When a 2D sheet of O7SeTe2 in Pmn21 (layer number N = 1) is calculated with PBEsol+D3, the m_h* (harmonic average over directions) is 1.958 m₀. We ran GGA-PBEsol on AgCl3Na2 in I4/mmm and found that its m_h* (harmonic average over directions) is 0.685 m₀, its arithmetic mean of the Voigt and Reuss shear moduli is 13.70 GPa, its Hill Young's modulus E_H is 36.36 GPa, its single-crystal elastic constant C11 is 51.59 GPa and its single-crystal elastic constant C12 is 31.41 GPa.